DFT results

Crystal, System, Theory, Remark, Solution energy relative to bulk Pd [eV], Incorporation energy relative to an isolated Pd atom [eV]
"Pd interstitial in hydrogenated amorphous silicon carbonitride (a-SiCN:H, 39 at.% H)", "defect charge -1, EF at mid-gap, mean over cells (lowest-energy site in each)", PBEsol on r2SCAN geometries, not checked against measurements; the glass is a bond-switching model, 2.11, -2.33